Computed values

| compound | symmetry | system | functional | remark | result |
|---|---|---|---|---|---|
| amorphous In-Ga oxide (In:Ga = 1:5) | - | Ga atom (with a share of the trapped electrons; neighbours O at 1.90, 1.90 and 1.91 Å; nearest metal In at 2.65 Å; 1.7 Å from the defect) at an O vacancy holding one H (charge -1; as H on metal; the missing O was bonded to 1 In and 2 Ga; nearest metals Ga at 1.7 Å, In at 1.8 Å, Ga at 2.2 Å, Ga at 3.2 Å and Ga at 3.3 Å) | DFT-r2SCAN | such values missed their lab check; a learned potential made the glass; metals trap two of the electrons, and in HSE06 such forms are almost never as stable as charge +1; the sign means little, as η is near 1 | NQCC C_Q for Ga-71 -16.1 MHz; electric-field-gradient (EFG) asymmetry η 0.94 |
| Ru(0001) surface with a monolayer of hydrogen adsorbed at fcc hollow sites | - | C atom (bonded to 3 H, and to Ru of the surface) of intact adsorbed CH3, θ = 0.99 nm⁻² | r2SCAN ΔSCF on r2SCAN+rVV10 geometries | at best metastable, as a reacted form is lower | binding energy of the C 1s photoemission line (zero at the Fermi level, calibrated using one measured line) 282.68 eV |
| Ta4N3 | I4/mmm | interstitial F atom (F_i), competing low-energy geometry, F_N plus the kicked-out N in an off-lattice position, F coordination: 5 Ta + 4 N, d(F–nearest ideal N site) = 0.66 Å | DFT-r2SCAN | - | Bader charge on F -0.86 e; Bader atomic volume of fluorine 8.3 Å³ |
| neutral aqueous hydrolysis of Zr(OH)3–OZr(OH)3 (a cluster mimicking ZrO2) at the Zr–O bond | - | hydrolyzed in pure water, 6 more waters included explicitly | ωB97M-V/C-PCM//B3LYP-D4 | this method missed its lab check; includes the metal's uptake of water; the metal may hold too few waters; forms with a further bridge, which can be much lower, were left out | ΔG of the reactant complex vs. separated reactants (25 °C) -149.0 kJ/mol; ΔG‡ (Zr–O cleavage, 25 °C, vs. separated reactants) -89.9 kJ/mol; ΔG of the product complex vs. separated reactants (25 °C) -117.2 kJ/mol |
| alpha-aluminium oxide | R-3c | Hf–C complex (HfAl–CAl), lowest-energy configuration for each charge state | DD-r2SCAN | not checked against measurements | lowest eigenvalue of the elastic dipole tensor in charge state +2, with the Fermi level at the VBM (positive for lattice expansion) 14.1 eV; middle principal elastic dipole moment at charge +2, Fermi level at VBM (sign convention: positive expands the crystal) 14.1 eV; maximum eigenvalue of the elastic dipole tensor P_ij for q = +2 and E_F = E_VBM (positive = expansive) 36.9 eV |
| monoclinic HfO2(-111) fluorinated to 18.3 F atoms/nm² | - | C atom (bonded to 3 H and C; one of 4 alike) of intact adsorbed SiH3(NiPr2), θ = 0.76 nm⁻² | PBEsol ΔSCF on r2SCAN+rVV10 geometries | its lab check passed, but had no case like this; the surface is metastable, as it has a lower form; a bond of the surface opens | E_B(C 1s) (adsorbate-free surface E_vac = 0, calibrated to one experimental line) 290.07 eV |
| single Au atom adsorbed on Ag(100) | - | - | DFT-PBEsol | the same calculation in r2SCAN+rVV10 missed its lab check on metal adatoms | E_ads (vs. isolated atom, negative = bound) -3.266 eV |
| amorphous 3:1:1 indium-gallium-zinc oxide | - | In atom (with a share of the trapped electrons; neighbours O at 2.12, 2.23, 2.25 and 2.28 Å; H at 2.03 Å; nearest metal Ga at 2.76 Å; 1.98 Å from the defect) at an O vacancy with one H 2.8 Å away (charge -1; as H on metal; the missing O was bonded to 3 In and 1 Ga; the metals nearest to the vacant site are Ga at 1.4 Å, In at 2.0 Å, In at 2.5 Å, In at 3.6 Å and Ga at 3.9 Å) | DFT-r2SCAN | such values missed their lab check, which had only other elements; a learned potential made the glass; metals trap two of the electrons, and in HSE06 such forms are almost never as stable as charge +1 | ¹¹⁵In nuclear quadrupole coupling constant (C_Q) 215 MHz; electric-field-gradient (EFG) asymmetry η 0.50 |
| Ni2Si | Pnma | free-standing 0.81 nm diameter [010] nanowire, 18 atoms per repeat, as Ni12Si6 | DFT-r2SCAN | not checked against measurements; partly reconstructed from the ideal cut | E − E_bulk per atom at 0 K 0.758 eV atom⁻¹; (E − E_bulk)/A at 0 K (A the nominal surface area) 2.31 J m-2 |
| amorphous SiCN:H with a hydrogen content of 21 at.% (simulation cell Si46N32C26H28) | - | reaction Si-H + HCl → Si-Cl + H2 of one molecule with one Si-H bond, at one 1.49 Å bond picked as typical, with the attacked Si bonded to 1 H, 1 N and 2 C, and the leaving H to 1 Si, in the product | r2SCAN+rVV10 | the glass is a bond-switching model; other bonds change too | Bader charge on the attacked Si atom 2.82 e; Bader charge of the chlorine from the molecule -0.78 e |
| amorphous In-Zn oxide (In:Zn = 1:5) | - | Zn atom (bonded to 4 O; 3.94 Å from the defect) at an O vacancy holding two H (charge +2; as one H on metal and a hydroxyl; the missing O was bonded to 2 In and 2 Zn; nearest metals Zn at 1.9 Å, Zn at 1.9 Å, In at 2.6 Å, In at 2.9 Å and Zn at 3.3 Å) | HSE06 on r2SCAN geometries | such values missed their lab check; a learned potential made the glass | ⁶⁷Zn NQCC (C_Q) 23.5 MHz |
| amorphous gallium zinc oxide with an atomic Ga:Zn ratio of 5:1 | - | Ga atom (with a share of the trapped electrons; neighbours O at 1.85, 1.89 and 1.94 Å; nearest metal Ga at 2.42 Å; 1.59 Å from the defect) at an O vacancy holding one H (charge -1; as H on metal; the missing O was bonded to 2 Ga and 1 Zn; nearest metals Ga at 1.6 Å, Ga at 1.6 Å, Zn at 2.3 Å, Ga at 2.9 Å and Ga at 3.1 Å) | DFT-r2SCAN | a learned potential made the glass; metals trap two of the electrons | excess s-electron population in the atomic sphere over that of the same atom in the absence of the defect 0.10 |
| niobium trialuminide | I4/mmm | S at a vacancy trap on the Al sublattice, lowest-energy Al site, S coordinated by 4 Nb and 8 Al, vacancy formation energy included, S from H2S releasing H2, Al referenced to the pure element | RPBE on rescaled r2SCAN geometries | not checked against measurements | E_sol (no ZPE) 2.18 eV; zero-point-corrected dissolution energy (zero-point term from r²SCAN) 2.09 eV |
| magnesia | Fm-3m | Ti–Na complex (TiMg–NaMg), charge -1, spin 1, about C2v symmetry, nucleus: O with 6 Mg at 2.08 to 2.13 Å, 4.72 Å from the atom with the most spin, mean of 4 alike | r2SCAN on HSE06 geometries | in a test radical the isotropic part was over 25% off the all-electron value | ¹⁷O Fermi contact term -0.39 MHz; anisotropic ¹⁷O hyperfine coupling constant b (A∥ = a + 2b) -0.13 MHz |
| amorphous InGaZnO4 of low density (5.24 g/cm³) | - | O atom (bonded to 1 In, 1 Ga and 2 Zn; 3.43 Å from the defect) at interstitial H (charge +1; as a hydroxyl; nearest metals Ga at 2.4 Å, In at 2.6 Å, Zn at 2.7 Å, Ga at 2.9 Å and Zn at 3.4 Å) | DFT-r2SCAN | not checked against measurements; a learned potential made the glass; without the cell's charged background, about 0.2 eV higher per unit of positive charge; with the core hole its sign may differ | initial-state oxygen 1s core-electron binding energy minus its mean value in the film without defects 0.61 eV; initial-state O 1s core-level shift (CLS) from the same atom's binding energy in the pristine structure 0.56 eV |
| gas-phase abstraction Co(EtCp)2 + CH3 → Co(cyclo[C(CHCH3)CHCHCHCH])(EtCp) + CH4 | - | - | ωB97X-D3(BJ) | - | reaction entropy change ΔS at 298 K and a pressure of 1 bar 6.9 J/(mol K); reaction zero-point energy change ΔE_ZPE 6.1 kJ/mol |